Relaxed structures from a DFT study of these cases:
- an O vacancy with added H near the interface of Al2O3 on As-terminated GaAs(001)
- an O vacancy near the interface of Al2O3 on As-terminated GaAs(001)

They can include metastable forms and reference structures, such as a clean host or a free molecule. Learned potentials proposed many of the starting structures, and made any amorphous part.

A periodic cell (Al56As56Ga48H5O77, charge +1), relaxed in r2SCAN:
242
Lattice="11.3358 0 0 0 11.3358 0 -0.0883 -0.3394 31.3893" pbc="T T T"
As 9.629 3.45 0.024
As 3.668 3.508 0.23
As 1.142 6.51 0.252
As 7.552 7.285 0.291
As 0.89 0.389 0.374
H 0.075 5.452 0.478
As 10.351 10.002 0.551
As 4.868 10.136 0.736
As 6.581 0.567 0.917
Ga 8.586 5.261 1.393
Ga 11.169 2.504 1.612
Ga 2.725 5.242 1.677
Ga 5.399 2.659 1.75
Ga 0.056 8.047 1.809
Ga 5.913 8.156 1.87
Ga 2.771 11.002 1.891
Ga 8.596 10.916 2.081
As 7.09 3.951 3.004
As 4.251 6.714 3.041
As 1.331 3.828 3.143
As 9.858 6.655 3.115
As 4.141 1.15 3.283
As 9.952 1.145 3.291
As 1.458 9.462 3.251
As 7.158 9.514 3.448
Ga 5.664 5.306 4.501
Ga 8.426 2.549 4.586
Ga 11.288 5.271 4.562
Ga 2.884 8.047 4.621
Ga 0.016 10.951 4.637
Ga 2.725 2.524 4.686
Ga 8.565 8.02 4.718
Ga 5.62 11.015 4.669
As 7.065 1.094 6.036
As 4.24 3.928 6.003
As 9.871 3.902 6.038
As 1.409 6.659 6.008
As 7.044 6.658 6.05
As 4.229 9.535 6.045
As 1.388 1.033 6.085
As 9.951 9.524 6.06
Ga 5.632 2.499 7.444
Ga 8.492 10.964 7.439
Ga 11.281 2.453 7.462
Ga 2.824 5.293 7.468
Ga 8.466 5.28 7.489
Ga 0.029 8.101 7.452
Ga 5.658 8.126 7.456
Ga 2.817 10.95 7.489
As 9.887 1.032 8.894
As 4.245 1.06 8.872
As 1.392 3.86 8.871
As 7.046 3.871 8.902
As 4.234 6.724 8.887
As 9.91 6.713 8.866
As 1.405 9.514 8.895
As 7.079 9.543 8.869
Ga 2.814 2.455 10.305
Ga 8.466 2.452 10.31
Ga -0.029 5.281 10.285
Ga 5.65 5.314 10.31
Ga 2.82 8.12 10.326
Ga 8.494 8.118 10.295
Ga 11.3 10.916 10.3
Ga 5.672 10.983 10.285
As 1.393 1.002 11.689
As 7.09 1.028 11.748
As 4.231 3.906 11.723
As 9.851 3.912 11.714
As 1.397 6.667 11.723
As 7.094 6.701 11.744
As 4.245 9.575 11.696
As 9.874 9.515 11.753
Ga 11.254 2.42 13.022
Ga 5.693 2.514 13.108
Ga 11.276 8.036 13.125
Ga 5.682 8.178 13.084
Ga 2.832 10.966 13.145
Ga 2.806 5.282 13.19
Ga 8.483 10.941 13.216
Ga 8.464 5.288 13.251
As 4.259 1.147 14.495
As 9.947 1.058 14.548
As 1.348 3.736 14.472
As 4.304 6.778 14.533
As 1.383 9.454 14.475
As 7.024 9.509 14.626
As 7.048 3.838 14.688
As 9.922 6.678 14.699
Ga 2.844 8.162 15.944
Ga 0.113 10.949 15.903
Ga 5.623 11.072 15.93
Ga 2.811 2.462 15.998
Ga 11.246 4.997 15.981
Ga 5.535 5.27 16.039
Ga 8.518 2.369 16.096
Ga 8.553 8.21 16.108
As 1.953 6.026 17.059
As 9.568 10.136 17.14
As 3.667 10.182 17.212
As 1.822 0.611 17.402
As 3.74 4.3 17.454
As 7.098 6.679 17.484
As 7.005 0.98 17.562
As 10.146 3.45 17.59
H 5.922 2.079 17.753
Al 8.76 5.174 18.458
H 1.492 6.244 18.491
Al 9.957 9.823 19.41
Al 4.141 10.203 19.599
O 9.639 6.002 19.771
Al 6.868 6.479 19.897
O 10.861 8.304 19.945
O 5.23 0.292 20.111
O 7.5 4.746 20.129
O 8.306 10.122 20.097
Al 7.184 0.17 20.202
O 2.257 7.572 20.243
O 2.432 10.43 20.177
O 2.655 2.005 20.314
Al 1.365 0.62 20.379
O 5.124 6.346 20.354
Al 1.149 9.103 20.376
O 11.276 10.681 20.417
O 8.117 1.724 20.526
O 5.328 3.251 20.534
Al 4.073 7.83 20.525
Al 4.355 1.767 20.625
O 0.176 2.044 20.615
O 0.435 4.707 20.631
Al 7.111 3.195 20.84
O 2.842 4.682 20.804
Al 1.644 5.988 20.793
O 7.794 7.627 20.868
Al 1.528 3.299 20.966
Al 4.551 4.79 21.003
Al 10.077 4.834 21.022
Al 9.626 7.443 20.984
Al 9.88 1.705 21.22
Al 7.827 9.245 21.77
O 9.498 3.371 21.93
O 9.574 8.969 22.125
O 7.167 10.951 22.083
O 9.879 6.111 22.24
O 1.021 9.096 22.151
O 1.636 0.667 22.296
O 4.348 1.618 22.405
O 3.832 7.704 22.363
Al 10.896 10.211 22.358
O 10.04 0.477 22.464
O 1.409 6.407 22.522
O 6.867 2.969 22.645
H 4.431 6.199 22.663
O 4.754 5.262 22.782
O 1.458 3.498 22.91
Al 2.117 7.998 22.95
Al 3.241 0.345 23.009
O 6.682 8.582 23.149
O 3.961 10.187 23.054
Al 4.94 8.837 23.234
Al 8.481 3.105 23.398
Al 1.295 1.856 23.608
Al 5.498 2.243 23.574
Al 7.575 0.164 23.71
Al 1.338 5.126 23.744
Al 9.574 5.974 23.957
O 8.585 1.586 24.202
O 11.218 10.429 24.157
O 8.508 4.547 24.348
O 6.053 0.778 24.424
O 8.739 7.424 24.442
O 2.694 1.131 24.501
Al 10.035 0.466 24.58
O 11.248 1.878 24.639
O 2.059 8.501 24.632
O 8.691 10.435 24.581
Al 4.63 5.147 24.658
O 11.127 5.41 24.69
O 2.782 5.618 24.651
O 4.932 3.373 24.767
Al 6.753 7.691 24.802
O 4.925 8.216 24.894
O 6.315 5.955 25.046
Al 0.773 9.548 25.344
Al 9.117 8.901 25.353
Al 7.532 4.908 25.842
Al 3.477 8.971 25.773
O 4.239 10.551 26.01
Al 5.636 0.252 26.084
Al 2.841 0.536 26.191
O 7.56 8.545 26.252
O 10.736 8.764 26.252
Al -0.025 2.008 26.443
O 1.879 10.361 26.375
O 10.286 0.534 26.505
O 4.206 5.014 26.486
Al 10.839 5.143 26.532
Al 2.76 5.998 26.451
Al 4.758 3.346 26.65
O 9.005 5.656 26.599
O 4.501 1.511 26.778
O 1.722 1.899 26.801
O 6.573 3.78 26.884
O 7.036 0.004 26.983
O 10.593 3.489 26.988
O 1.161 5.586 26.991
O 3.186 7.671 26.952
Al 7.704 8.428 27.984
Al 11.132 8.691 28.083
Al 10.335 0.308 28.28
O 3.763 3.14 28.378
Al 8.839 5.692 28.392
O 7.415 6.756 28.462
Al 1.762 2.377 28.553
O 10.56 5.539 28.645
O 9.414 8.609 28.586
O 0.205 10.342 28.649
Al 6.968 0.133 28.701
Al 4.46 1.403 28.745
O 11.225 1.772 28.677
Al 6.82 3.574 28.692
O 1.057 7.628 28.665
Al 2.976 7.72 28.749
O 8.476 4.052 28.847
Al 1.059 5.747 28.93
O 5.152 -0.234 28.988
O 2.676 0.881 29.022
O 6.249 1.935 28.968
O 2.935 5.892 29.016
O 8.827 0.007 29.144
Al 10.551 3.536 29.061
O 1.072 3.896 29.148
O 7.12 9.534 29.249
O 5.673 4.862 29.332
O 4.848 7.794 29.277
O 2.954 9.435 29.36
Al 1.76 10.747 29.547
Al 3.925 4.48 29.595
Al 6.111 6.569 29.723
Al 4.766 9.55 29.739
Al 8.822 9.706 29.971
H 6.871 0.404 30.846

A periodic cell (Al56As56Ga48H5O77, net moment 1 μB), relaxed in HSE06:
242
Lattice="11.3358 0 0 0 11.3358 0 -0.0883 -0.3394 31.3893" pbc="T T T"
As 9.634 3.467 0.016
As 3.646 3.53 0.232
As 1.134 6.524 0.24
As 7.556 7.317 0.286
As 0.883 0.395 0.363
H 0.069 5.467 0.485
As 10.345 10.033 0.54
As 4.867 10.147 0.738
As 6.567 0.575 0.911
Ga 8.593 5.285 1.365
Ga 11.184 2.522 1.589
Ga 5.396 2.683 1.726
Ga 2.726 5.274 1.666
Ga 0.053 8.071 1.781
Ga 5.918 8.168 1.863
Ga 2.768 11.018 1.873
Ga 8.593 10.94 2.066
As 7.097 3.97 2.98
As 4.257 6.734 3.035
As 1.34 3.849 3.129
As 9.86 6.677 3.097
As 1.457 9.479 3.234
As 4.145 1.168 3.262
As 9.963 1.166 3.273
As 7.163 9.535 3.437
Ga 5.676 5.322 4.48
Ga 11.295 5.293 4.538
Ga 8.435 2.572 4.559
Ga 2.892 8.07 4.603
Ga 0.024 10.972 4.615
Ga 5.627 11.039 4.644
Ga 2.735 2.544 4.667
Ga 8.574 8.04 4.7
As 7.079 1.116 6.014
As 4.255 3.946 5.986
As 9.883 3.922 6.017
As 1.422 6.677 5.988
As 7.056 6.675 6.033
As 9.964 9.545 6.043
As 4.241 9.558 6.026
As 1.4 1.051 6.066
Ga 5.651 2.52 7.422
Ga 11.296 2.476 7.438
Ga 2.842 5.316 7.447
Ga 0.049 8.123 7.429
Ga 5.674 8.149 7.433
Ga 8.507 10.989 7.416
Ga 8.486 5.302 7.468
Ga 2.835 10.973 7.468
As 1.413 3.88 8.85
As 9.935 6.734 8.845
As 7.099 9.566 8.846
As 4.268 1.08 8.851
As 9.907 1.055 8.873
As 7.072 3.889 8.88
As 4.254 6.747 8.867
As 1.427 9.535 8.873
Ga 2.84 2.478 10.281
Ga 8.491 2.474 10.293
Ga -0.002 5.303 10.266
Ga 5.682 5.34 10.282
Ga 2.843 8.145 10.307
Ga 8.523 8.145 10.269
Ga -0.009 10.94 10.274
Ga 5.699 11.006 10.266
As 1.421 1.021 11.662
As 7.125 1.042 11.732
As 4.271 3.925 11.688
As 9.877 3.936 11.696
As 1.424 6.691 11.705
As 7.129 6.728 11.714
As 9.903 9.543 11.729
As 4.272 9.598 11.677
Ga 11.279 2.433 12.996
Ga 5.729 2.536 13.081
Ga -0.033 8.068 13.105
Ga 5.723 8.205 13.058
Ga 2.862 10.991 13.127
Ga 2.861 5.312 13.151
Ga 8.493 5.319 13.23
Ga 8.525 10.963 13.21
As 1.413 3.75 14.403
As 9.988 1.077 14.544
As 4.297 1.166 14.467
As 4.362 6.795 14.498
As 1.417 9.477 14.456
As 7.059 9.532 14.615
As 7.087 3.863 14.655
As 9.94 6.722 14.685
Ga -0.003 5.035 15.882
Ga 2.89 8.169 15.897
Ga 0.148 10.958 15.907
Ga 5.695 11.131 15.915
Ga 2.85 2.486 15.964
Ga 5.58 5.28 16.015
Ga 8.554 2.411 16.076
Ga 8.561 8.254 16.139
As 2.015 6.056 16.988
As 3.712 10.205 17.15
As 9.579 10.189 17.157
As 1.885 0.626 17.368
As 3.763 4.329 17.41
As 10.248 3.509 17.511
As 7.082 6.671 17.538
As 7.04 1.045 17.552
H 5.957 2.148 17.69
Al 9.083 5.464 18.119
H 1.574 6.34 18.402
Al 9.959 9.856 19.449
Al 4.1 10.246 19.545
O 9.637 6.084 19.665
O 10.868 8.33 19.929
Al 6.964 6.346 20.032
O 5.211 0.287 20.101
O 8.297 10.15 20.096
O 2.222 7.534 20.235
O 2.44 10.417 20.185
Al 7.181 0.178 20.298
O 2.631 2.01 20.327
O 5.172 6.294 20.412
Al 1.157 9.082 20.401
O -0.038 10.683 20.433
Al 1.369 0.619 20.462
O 8.113 1.73 20.541
O 5.34 3.263 20.508
Al 4.344 1.794 20.636
O 0.16 2.02 20.611
O 0.307 4.713 20.647
O 7.7 4.754 20.563
Al 4.072 7.737 20.604
O 2.779 4.697 20.792
Al 1.557 5.975 20.838
O 7.824 7.645 20.841
Al 9.83 4.823 20.941
Al 7.084 3.178 20.95
Al 1.461 3.324 20.96
Al 9.637 7.471 20.971
H 5.327 8.984 21.081
Al 4.503 4.787 21.177
Al 9.876 1.706 21.265
Al 7.808 9.23 21.78
O 9.527 3.329 21.996
O 9.575 8.982 22.1
O 7.18 10.957 22.113
O 9.804 6.106 22.181
O 1.012 9.089 22.168
O 1.654 0.637 22.322
O 4.339 1.601 22.403
O 3.733 7.702 22.364
Al 10.893 10.202 22.378
O 10.051 0.468 22.483
O 1.32 6.42 22.55
O 6.893 2.842 22.702
O 4.79 4.826 22.846
O 1.426 3.476 22.897
Al 3.27 0.321 23.045
Al 2.094 7.984 22.993
Al 4.99 8.797 23.06
O 3.992 10.17 23.118
O 6.758 8.566 23.174
Al 8.492 3.062 23.437
Al 1.301 1.844 23.61
Al 5.443 2.298 23.584
Al 1.309 5.1 23.722
Al 7.537 0.169 23.76
Al 9.554 5.938 23.904
O 11.191 10.403 24.17
O 8.589 1.555 24.261
O 6 0.778 24.431
O 8.497 4.521 24.358
O 8.78 7.392 24.447
O 2.694 1.138 24.511
Al 10.024 0.445 24.592
O 11.256 1.852 24.644
Al 4.607 5.076 24.564
O 2.734 5.602 24.631
O 8.678 10.423 24.595
O 11.094 5.367 24.665
O 2.062 8.564 24.668
Al 6.758 7.66 24.774
O 4.972 8.199 24.794
O 4.918 3.297 24.884
O 6.31 5.938 25.042
Al 9.12 8.881 25.336
Al 0.773 9.597 25.389
Al 3.59 8.88 25.665
Al 7.508 4.903 25.837
O 4.136 10.514 26.032
Al 5.548 0.222 26.063
Al 2.783 0.558 26.209
O 7.571 8.507 26.242
O 10.73 8.77 26.262
Al -0.027 2.009 26.434
Al 2.74 5.984 26.403
O 10.257 0.563 26.526
O 4.173 5.008 26.464
Al 10.817 5.126 26.49
O 1.683 10.545 26.461
O 8.996 5.624 26.61
Al 4.738 3.351 26.675
O 4.451 1.475 26.816
O 1.713 1.975 26.806
O 6.561 3.799 26.918
O 3.2 7.662 26.909
O 6.945 -0.051 26.962
O 10.595 3.486 27.01
O 1.129 5.602 26.972
Al 7.708 8.416 27.968
Al 11.118 8.701 28.072
Al 10.322 0.327 28.285
O 3.779 3.144 28.393
Al 8.831 5.667 28.389
O 7.421 6.752 28.474
Al 1.742 2.387 28.556
O 1.051 7.637 28.638
O 9.408 8.604 28.589
Al 6.937 0.117 28.67
Al 4.447 1.396 28.73
O 11.224 1.776 28.711
Al 6.803 3.573 28.699
O 10.546 5.529 28.678
Al 2.965 7.724 28.703
O 0.151 10.338 28.702
O 8.456 4.046 28.88
Al 1.046 5.756 28.887
O 5.136 -0.234 29.025
O 2.658 0.897 29.032
O 6.24 1.925 28.961
Al 10.562 3.554 29.05
O 2.918 5.906 29.011
O 8.797 0.018 29.122
O 1.078 3.911 29.151
O 7.12 9.527 29.231
O 4.835 7.799 29.273
O 2.934 9.434 29.35
O 5.663 4.872 29.362
Al 1.741 10.753 29.509
Al 3.911 4.498 29.583
Al 6.107 6.581 29.716
Al 4.734 9.546 29.737
Al 8.816 9.718 29.938
H 6.862 0.406 30.847

A periodic cell (Al56As56Ga48H5O77, net moment 1 μB), relaxed in HSE06:
242
Lattice="11.3358 0 0 0 11.3358 0 -0.0883 -0.3394 31.3893" pbc="T T T"
As 9.633 3.457 0.014
As 3.642 3.515 0.242
As 1.123 6.505 0.251
As 7.557 7.315 0.292
As 0.877 0.389 0.372
H 0.055 5.452 0.5
As 10.349 10.02 0.549
As 4.868 10.146 0.733
As 6.567 0.57 0.915
Ga 8.592 5.277 1.371
Ga 11.174 2.522 1.603
Ga 5.391 2.675 1.737
Ga 2.719 5.262 1.675
Ga 0.051 8.055 1.794
Ga 5.909 8.163 1.866
Ga 2.766 11.009 1.879
Ga 8.589 10.929 2.072
As 7.089 3.966 2.986
As 4.247 6.728 3.037
As 1.331 3.841 3.139
As 9.85 6.668 3.105
As 1.45 9.473 3.239
As 4.138 1.159 3.269
As 9.952 1.158 3.279
As 7.152 9.527 3.441
Ga 5.662 5.315 4.487
Ga 11.282 5.284 4.549
Ga 8.421 2.563 4.567
Ga 2.88 8.06 4.612
Ga 0.012 10.962 4.623
Ga 2.722 2.532 4.675
Ga 8.56 8.031 4.708
Ga 5.614 11.029 4.654
As 7.062 1.108 6.021
As 4.238 3.939 5.99
As 9.866 3.914 6.024
As 1.405 6.67 5.995
As 7.039 6.668 6.039
As 4.226 9.55 6.032
As 9.947 9.537 6.048
As 1.384 1.043 6.073
Ga 5.63 2.512 7.43
Ga 11.276 2.467 7.447
Ga 0.027 8.113 7.438
Ga 5.655 8.14 7.444
Ga 8.488 10.979 7.425
Ga 2.821 5.305 7.456
Ga 8.463 5.291 7.477
Ga 2.815 10.962 7.477
As 9.885 1.047 8.879
As 4.244 1.072 8.857
As 1.388 3.872 8.858
As 7.046 3.882 8.887
As 4.231 6.737 8.872
As 9.908 6.726 8.851
As 1.404 9.527 8.879
As 7.075 9.559 8.855
Ga 2.812 2.465 10.291
Ga 8.464 2.464 10.301
Ga 5.651 5.328 10.294
Ga 11.302 5.293 10.274
Ga 2.818 8.134 10.314
Ga 8.494 8.133 10.279
Ga 11.301 10.931 10.283
Ga 5.671 11 10.277
As 1.393 1.01 11.673
As 7.093 1.039 11.742
As 4.236 3.915 11.698
As 9.844 3.927 11.704
As 1.393 6.684 11.705
As 7.093 6.718 11.724
As 9.872 9.537 11.731
As 4.242 9.589 11.684
Ga 11.249 2.426 13.006
Ga 5.698 2.534 13.098
Ga 11.268 8.057 13.105
Ga 5.692 8.201 13.071
Ga 2.832 10.979 13.141
Ga 2.81 5.291 13.158
Ga 8.455 5.309 13.242
Ga 8.491 10.953 13.216
As 1.357 3.752 14.423
As 9.945 1.073 14.545
As 4.27 1.152 14.482
As 4.306 6.791 14.492
As 1.374 9.47 14.465
As 7.04 9.514 14.627
As 7.046 3.857 14.681
As 9.917 6.707 14.671
Ga 11.231 5.007 15.913
Ga 2.822 8.133 15.906
Ga 0.099 10.958 15.91
Ga 5.67 11.106 15.926
Ga 2.804 2.475 15.958
Ga 5.499 5.277 16.012
Ga 8.533 2.405 16.107
Ga 8.561 8.21 16.133
As 1.943 6.023 16.994
As 3.673 10.18 17.147
As 9.527 10.182 17.148
As 1.845 0.621 17.37
As 3.708 4.313 17.415
As 10.153 3.543 17.521
As 7.105 6.628 17.481
As 7.007 1.016 17.579
H 5.908 2.103 17.732
H 1.507 6.305 18.411
Al 8.742 5.172 18.609
Al 9.94 9.866 19.434
Al 4.029 10.33 19.528
O 9.761 6.091 19.716
Al 6.532 7.283 19.727
O 10.833 8.368 19.935
H 5.639 8.735 20.033
O 5.19 0.304 20.123
O 8.296 10.102 20.119
O 8.165 4.347 20.184
O 2.144 7.536 20.216
O 2.368 10.437 20.156
Al 7.186 0.128 20.297
O 2.663 2.013 20.32
O 5.034 6.402 20.304
Al 1.095 9.107 20.388
Al 1.363 0.629 20.468
O 5.429 3.32 20.486
Al 3.913 7.793 20.535
O 11.249 10.71 20.462
O 8.178 1.608 20.596
Al 4.385 1.863 20.618
O 0.188 2.014 20.645
O 0.347 4.66 20.671
O 2.82 4.7 20.795
Al 1.552 5.941 20.806
Al 7.195 3.1 20.866
Al 9.624 7.411 20.947
O 7.816 7.651 20.85
Al 1.508 3.307 20.983
Al 9.881 4.76 20.963
Al 4.558 4.856 21.133
Al 9.917 1.669 21.314
Al 7.848 9.216 21.828
O 9.635 3.276 22.094
O 7.176 10.912 22.129
O 9.774 6.059 22.205
O 9.584 8.928 22.153
O 1.013 9.094 22.159
O 1.7 0.657 22.324
O 3.762 7.841 22.308
O 4.372 1.706 22.391
Al 10.882 10.165 22.396
O 10.067 0.434 22.547
O 1.347 6.408 22.521
O 6.958 2.899 22.651
O 4.842 4.951 22.809
O 1.467 3.476 22.921
Al 3.333 0.395 23.018
Al 2.088 7.972 22.956
O 4.137 10.285 22.998
O 6.674 8.536 23.151
Al 4.932 8.828 23.237
Al 8.536 3.063 23.459
Al 1.326 1.844 23.621
Al 5.512 2.362 23.553
Al 1.314 5.105 23.717
Al 7.563 0.18 23.75
Al 9.54 5.938 23.921
O 11.208 10.373 24.192
O 8.607 1.554 24.282
O 6.045 0.844 24.412
O 8.491 4.52 24.387
O 2.731 1.138 24.512
Al 4.622 5.117 24.538
O 8.75 7.397 24.458
Al 10.047 0.433 24.582
O 2.745 5.623 24.613
O 2.076 8.519 24.626
O 8.68 10.411 24.592
O -0.05 1.833 24.657
O 11.101 5.383 24.668
Al 6.742 7.676 24.802
O 4.957 3.35 24.852
O 4.918 8.239 24.9
O 6.306 5.964 25.067
Al 9.125 8.878 25.349
Al 0.786 9.529 25.372
Al 3.485 8.986 25.779
Al 7.509 4.918 25.853
O 4.244 10.572 26
Al 5.625 0.301 26.055
Al 2.854 0.534 26.191
O 7.571 8.527 26.259
O 10.745 8.747 26.274
Al -0.011 1.987 26.447
Al 2.743 6.012 26.385
O 1.9 10.348 26.388
O 10.302 0.521 26.528
O 4.166 5.025 26.457
Al 10.832 5.123 26.494
O 9.01 5.629 26.62
Al 4.751 3.381 26.658
O 4.491 1.519 26.808
O 1.728 1.875 26.82
O 6.56 3.813 26.929
O 3.169 7.675 26.945
O 7.013 0.025 26.965
O 10.625 3.477 26.999
O 1.145 5.607 26.976
Al 7.72 8.409 27.983
Al 11.133 8.688 28.092
Al 10.342 0.312 28.294
O 3.762 3.145 28.396
Al 8.846 5.658 28.399
O 7.435 6.744 28.483
Al 1.78 2.373 28.558
O 9.421 8.607 28.601
Al 6.962 0.129 28.676
Al 4.468 1.403 28.732
O 11.237 1.768 28.705
Al 6.807 3.576 28.71
O 10.562 5.51 28.683
O 1.053 7.625 28.674
Al 2.971 7.713 28.739
O 0.206 10.338 28.665
O 8.462 4.038 28.879
Al 1.06 5.744 28.901
O 5.156 -0.237 28.996
O 6.247 1.932 28.984
O 8.822 0.01 29.138
O 2.688 0.884 29.051
Al 10.584 3.54 29.056
O 1.096 3.895 29.143
O 2.926 5.903 29.052
O 7.128 9.531 29.232
O 4.851 7.796 29.275
O 5.663 4.867 29.371
O 2.953 9.429 29.365
Al 1.766 10.748 29.543
Al 3.912 4.488 29.602
Al 6.114 6.574 29.723
Al 4.762 9.547 29.731
Al 8.819 9.713 29.958
H 6.859 0.404 30.849

A periodic cell (Al56As56Ga48H5O77, charge -1), relaxed in HSE06:
242
Lattice="11.3358 0 0 0 11.3358 0 -0.0883 -0.3394 31.3893" pbc="T T T"
As 9.642 3.443 0.025
As 3.666 3.525 0.227
As 1.161 6.514 0.261
As 7.545 7.269 0.29
As 0.888 0.356 0.375
H 0.094 5.451 0.475
As 10.338 9.997 0.528
As 4.877 10.107 0.742
As 6.574 0.54 0.929
Ga 8.595 5.241 1.388
Ga 11.191 2.479 1.599
Ga 5.401 2.651 1.743
Ga 2.736 5.237 1.692
Ga 0.06 8.031 1.81
Ga 5.924 8.121 1.879
Ga 2.78 10.971 1.89
Ga 8.605 10.895 2.083
As 7.117 3.911 3.018
As 9.875 6.622 3.128
As 4.279 6.678 3.072
As 1.36 3.791 3.153
As 4.166 1.112 3.289
As 9.987 1.11 3.298
As 1.477 9.43 3.265
As 7.184 9.476 3.456
Ga 5.7 5.26 4.527
Ga 8.463 2.505 4.604
Ga 11.318 5.229 4.576
Ga 2.916 8.01 4.646
Ga 2.757 2.485 4.705
Ga 8.593 7.982 4.739
Ga 0.049 10.918 4.658
Ga 5.655 10.972 4.684
As 4.29 3.869 6.034
As 1.46 6.599 6.034
As 1.438 0.982 6.118
As 7.118 1.034 6.062
As 9.923 3.845 6.069
As 7.095 6.6 6.083
As 4.287 9.474 6.079
As 9.999 9.472 6.086
Ga 0.001 2.398 7.513
Ga 5.69 2.433 7.477
Ga 2.883 5.233 7.51
Ga 8.527 5.222 7.529
Ga 0.089 8.045 7.479
Ga 5.721 8.056 7.514
Ga 2.881 10.892 7.521
Ga 8.551 10.906 7.483
As 4.326 0.979 8.913
As 1.472 3.789 8.928
As 7.123 3.788 8.936
As 9.99 6.646 8.902
As 1.483 9.443 8.924
As 7.163 9.468 8.925
As 9.958 0.957 8.951
As 4.31 6.631 8.952
Ga 0.056 5.224 10.343
Ga 2.899 2.361 10.364
Ga 8.531 2.375 10.377
Ga 5.735 5.194 10.385
Ga 8.603 8.049 10.363
Ga 2.902 8.055 10.377
Ga 0.062 10.838 10.358
Ga 5.758 10.904 10.351
As 1.502 0.898 11.759
As 7.185 0.926 11.832
As 4.346 3.74 11.809
As 9.948 3.827 11.756
As 1.493 6.608 11.782
As 7.197 6.609 11.773
As 10.014 9.429 11.834
As 4.329 9.497 11.758
Ga 0.013 2.326 13.075
Ga 5.784 8.076 13.12
Ga 2.927 5.188 13.197
Ga 5.748 2.298 13.286
Ga 8.566 5.199 13.295
Ga 0.109 7.995 13.27
Ga 2.936 10.867 13.269
Ga 8.638 10.871 13.298
As 1.494 3.643 14.464
As 4.408 6.653 14.523
As 7.167 9.399 14.631
As 10.121 0.958 14.652
As 7.162 3.728 14.711
As 10.039 6.588 14.748
As 1.573 9.377 14.689
As 4.342 0.898 14.765
Ga 0.086 4.902 15.975
Ga 5.657 5.175 16.027
Ga 8.657 2.315 16.134
Ga 2.882 2.417 16.106
Ga 3.115 8.044 16.091
Ga 0.33 10.906 16.139
Ga 8.647 8.129 16.153
Ga 5.774 10.709 16.186
As 2.108 5.924 17.054
As 9.624 10.107 17.135
As 3.883 4.24 17.468
As 7.151 6.577 17.493
As 7.092 0.948 17.565
H 5.989 2.026 17.631
As 10.285 3.435 17.617
As 1.765 0.898 17.659
As 4.608 9.036 17.751
Al 9.131 5.425 18.1
H 1.659 6.165 18.481
Al 3.602 10.942 18.823
Al 9.906 9.911 19.442
O 9.622 6.14 19.63
O 4.985 0.51 19.83
O 10.861 8.395 19.917
Al 6.949 6.399 19.967
Al 7.096 0.261 20.136
O 8.241 10.225 20.055
O 2.34 10.52 20.053
O 2.248 7.668 20.169
Al 1.141 9.188 20.342
Al 1.256 0.754 20.353
O 2.548 2.167 20.357
O 5.162 6.367 20.36
O 11.186 10.788 20.427
O 8.041 1.805 20.527
O 5.295 3.385 20.522
Al 4.09 7.84 20.503
Al 4.264 1.936 20.588
O 0.07 2.142 20.649
O 0.27 4.829 20.643
O 7.689 4.819 20.557
O 2.744 4.82 20.784
Al 1.537 6.103 20.775
O 7.797 7.716 20.768
Al 7.032 3.257 20.949
Al 9.777 4.886 20.92
Al 9.605 7.533 20.926
H 5.152 9.059 20.898
Al 1.397 3.443 20.959
Al 4.467 4.907 21.166
Al 9.791 1.778 21.258
Al 7.757 9.312 21.691
O 9.462 3.403 22.001
O 9.523 9.057 22.049
O 7.063 11.025 22.02
O 0.995 9.196 22.112
O 9.749 6.18 22.151
O 1.584 0.7 22.259
O 3.701 7.74 22.294
Al 10.849 10.281 22.314
O 4.311 1.628 22.35
O 9.956 0.53 22.482
O 1.279 6.531 22.499
O 6.833 2.913 22.702
O 4.759 4.939 22.834
O 1.386 3.563 22.883
Al 2.077 8.087 22.926
Al 3.204 0.359 22.95
Al 4.918 8.845 23.002
O 6.685 8.62 23.081
O 3.885 10.19 23.131
Al 8.429 3.133 23.433
Al 1.261 1.908 23.549
Al 5.385 2.326 23.555
Al 7.485 0.231 23.665
Al 1.274 5.2 23.66
Al 9.504 6.009 23.863
O 11.125 10.445 24.124
O 8.523 1.618 24.243
O 5.958 0.813 24.395
O 2.655 1.182 24.446
O 8.462 4.592 24.358
O 8.716 7.457 24.409
Al 9.966 0.503 24.52
Al 4.567 5.135 24.544
O 8.605 10.481 24.539
O 11.217 1.899 24.594
O 11.053 5.444 24.614
O 2.687 5.662 24.606
O 2.012 8.601 24.627
Al 6.713 7.723 24.712
O 4.931 8.251 24.747
O 4.866 3.346 24.849
O 6.274 6.003 25.04
Al 9.071 8.952 25.292
Al 0.725 9.645 25.331
Al 3.542 8.93 25.615
Al 7.477 4.977 25.833
Al 5.522 0.256 26.027
O 4.103 10.555 26.011
Al 2.75 0.593 26.141
O 7.532 8.558 26.213
O 10.686 8.824 26.223
Al -0.057 2.05 26.376
O 4.12 5.047 26.442
Al 10.787 5.155 26.413
Al 2.689 6.033 26.369
O 1.646 10.584 26.403
O 10.222 0.613 26.491
Al 4.7 3.392 26.641
O 8.99 5.673 26.615
O 4.425 1.514 26.784
O 1.681 2.002 26.768
O 6.526 3.851 26.895
O 3.16 7.709 26.877
O 6.903 -0.02 26.951
O 10.585 3.529 26.975
O 1.074 5.654 26.951
Al 7.688 8.444 27.938
Al 11.096 8.743 28.028
Al 10.3 0.372 28.247
O 3.747 3.172 28.37
Al 8.822 5.691 28.398
Al 1.714 2.411 28.517
O 7.408 6.781 28.465
O 1.018 7.672 28.62
O 9.391 8.636 28.559
Al 6.91 0.147 28.655
Al 4.42 1.421 28.699
O 11.2 1.814 28.699
Al 6.772 3.602 28.671
Al 2.94 7.755 28.673
O 0.13 10.379 28.671
O 10.52 5.538 28.758
O 6.213 1.954 28.939
O 8.427 4.066 28.87
Al 1.014 5.785 28.866
O 5.113 -0.204 29.035
O 2.628 0.925 29.01
O 2.887 5.939 28.989
O 8.781 0.051 29.097
Al 10.554 3.588 29.054
O 1.073 3.938 29.129
O 7.11 9.551 29.215
O 5.63 4.899 29.337
O 4.818 7.822 29.256
O 2.915 9.46 29.333
Al 1.719 10.779 29.491
Al 3.878 4.522 29.562
Al 6.09 6.6 29.701
Al 4.714 9.566 29.729
Al 8.812 9.753 29.905
H 6.878 0.365 30.864
